First-principles data

harmonic transition-state theory on rev-vdW-DF2 gives the reaction Si2H6* → 2 SiH3* on Si-terminated tetragonal MoSi2(112) precovered with 7.3 O per nm² (1.24 nm² cell) (remark: this method missed its lab check on clean surfaces' barriers; the layer has a lower arrangement that the search missed; the surface itself rearranges; counts from the reactant's rearranged layer; may include a further rebuilding of the surface; any barrier to entering the layer is left out; DFT didn't follow the whole path) a log10 of the probability of reaction per impinging gas molecule at 300 °C, provided the layer does not block it of -3.5. harmonic transition-state theory on r2SCAN+rVV10//rev-vdW-DF2 predicts that the reaction CH3OH* → CH2OH* + H* on Ru(0001) precovered with 1.3 PhEt per nm² (1.59 nm² cell, PhEt: ethylbenzene) (remark: the same calculation in rev-vdW-DF2 missed its lab check on clean surfaces' barriers; any barrier to entering the layer is left out) has a log10 of the probability of reaction per impinging gas molecule at 300 °C, provided the layer does not block it of -3.0. harmonic transition-state theory on r2SCAN+rVV10//rev-vdW-DF2 predicts that the reaction Rh(acac)(cod)* → Rh(cyclo[CH2CH2CHCHCH2CHCHCH])(acac)* + H* on Rh(111) precovered with 3.8 NH per nm² (1.57 nm² cell, acac: acetylacetonate, cod: 1,5-cyclooctadiene) (remark: the same calculation in rev-vdW-DF2 missed its lab check on clean surfaces' barriers; any barrier to entering the layer is left out; the slab's lower magnetic state isn't used; may be too fast, as any rise to the separated fragments isn't counted) has a log10 of the probability of reaction per impinging gas molecule at 300 °C, provided the layer does not block it of 0.0. harmonic transition-state theory on optB88-vdW//rev-vdW-DF2 predicts that the reaction Cu(acac)2* → Cu(CH3C(O)CHC(CH2)O)(acac)* + H* on Al-terminated θ-CuAl2(001) precovered with 5.5 C2H5 per nm² (1.83 nm² cell, acac: acetylacetonate) (remark: the same calculation in rev-vdW-DF2 missed its lab check on clean surfaces' barriers; the surface itself rearranges; the layer rearranges into a higher form than its reference, and a lower one may exist; may be too fast, as any rise to the separated fragments isn't counted) has a log10 of the probability of reaction per impinging gas molecule at 300 °C, provided the layer does not block it of -8.6. harmonic transition-state theory on optB88-vdW//rev-vdW-DF2 predicts that the reaction Al(CH3)3* → Al(CH3)2* + CH3* on Mo(110) precovered with 5.3 Br per nm² (1.12 nm² cell) (remark: the same calculation in rev-vdW-DF2 missed its lab check on clean surfaces' barriers; the layer rearranges into a higher form than its reference, and a lower one may exist; may be too fast, as any rise to the separated fragments isn't counted) has a log10 of the probability of reaction per impinging gas molecule at 300 °C, provided the layer does not block it of -0.2. harmonic transition-state theory on optB88-vdW//rev-vdW-DF2 predicts that the decomposition of surface-bound NH3 to surface-bound NH2 and H on Ir(111) with 13.6 coadsorbed F atoms per nm² (supercell area of 1.03 nm²) (remark: the same calculation in rev-vdW-DF2 missed its lab check on clean surfaces' barriers; any barrier to entering the layer is left out) has a log10 of the probability of reaction per impinging gas molecule at 300 °C, provided the layer does not block it of 0.0. harmonic transition-state theory on r2SCAN+rVV10//rev-vdW-DF2 predicts that *AlCl2I → *AlClI + *Cl on the Al/Rh-terminated RhAl(110) facet (remark: the same calculation in rev-vdW-DF2 missed its lab check on barriers; the saddle has no imaginary mode on a rigid slab) has a log10 of the reactive sticking probability at 300 °C of 0.0.